AgCdHgBSe4 (I-4, tetragonal); HSE06; volume 24 Å³ per atom
Mo2V2STe7 (P3m1); rev-vdW-DF2; net moment 0.1 μB per atom
CaBi2TiO6 (R3); GW (G₀W₀@HSE06); calculated smallest direct gap 4.334 eV; median energy of the optical transitions 7.295 eV
AgCu7 (P-6m2, hexagonal); r2SCAN; volume 13 Å³ per atom
NaLiWO4 (I-4), on the lattice of NaLiCrO4; DD-RSH-CAM; calculated smallest direct gap 9.514 eV
K2AuCuSe2 (C2/m, monoclinic); LDA; volume 28 Å³ per atom
HfZrVS6 (P3m1, trigonal); r²SCAN+rVV10; calculated band gap 0.0 eV
Ta4AuC2As (P-6m2, hexagonal), ε_biax = -1.6% in the (0001) plane; TM; calculated band gap 0.0 eV
BaSrSc4O8 (F-43m); B3LYP; calculated smallest direct gap 5.780 eV
BaOsGeO6 (P312, trigonal); SevenNet-l3i5 (machine-learned potential); volume 15 Å³ per atom
L10 FeAu; r2SCAN; volume 15 Å³ per atom
B2AsN (P-4m2, tetragonal); r2SCAN; hole mass (harmonic mean over directions) 0.296 m_e; shear modulus (Hill average) 170.0 GPa; Young's modulus (Hill average) 404.0 GPa; elastic constant C11 468.5 GPa; elastic constant C12 65.79 GPa
C18H15IF3NO (P1, triclinic); rVV10 (remark: doubtful: the cell isn't fully relaxed); hole mass (harmonic mean over directions) 2.873 m_e; shear modulus (Hill average) 4.60 GPa; Young's modulus (Hill average) 12.42 GPa; Poisson's ratio (Hill average) 0.351
C8H20Cu2I2N4S4 (P-1, triclinic), at p = 0.5 GPa; r²SCAN+D3(BJ) (remark: doubtful); hole mass (harmonic mean over directions) 6.274 m_e
Ti4PtCu3 (Pmm2, orthorhombic); PBEsol; energy of formation -0.3 eV per atom
TaPt3 (Fm-3m, cubic); EAM (force field); bulk modulus 197 GPa
C2N2Te (Cmce, orthorhombic), at p = 1.5 GPa; HLE16; mean electron mass 0.98 electron masses
Ni3Bi (I4/mmm); PET-OMat-S (machine-learned potential); bulk modulus 144 GPa
Pb4SSe2Te (P4/mmm); PBEsol; energy of formation -0.5 eV per atom
C5H5FIN (P2_1/m, monoclinic); HSE06+D3; volume 14 Å³ per atom
C10H4O2Se4 (P-1, triclinic); r²SCAN+D3(BJ) (remark: doubtful: the cell isn't fully relaxed); hole mass (harmonic mean over directions) 2.369 m_e
VMnFeMg (P4_2/mmc, tetragonal); PBEsol (remark: doubtful); density of states within about 0.4 eV of the Fermi level 0.759 states/eV per atom; spin polarisation near the Fermi level -56.20 %; largest spin moment on one atom 2.119 μB; energy relative to the F-43m order 13.91 meV/atom
ThZrTiO6 (Cm, monoclinic); HSE06; lattice constant a 10.25 Å; lattice constant b 3.889 Å; lattice constant c 7.131 Å; density 6.284 g/cm³; mean distance to the nearest neighbour 1.992 Å; β of the conventional cell 119.8 °
Nb5Cd (Cmmm, orthorhombic); r2SCAN; volume 18 Å³ per atom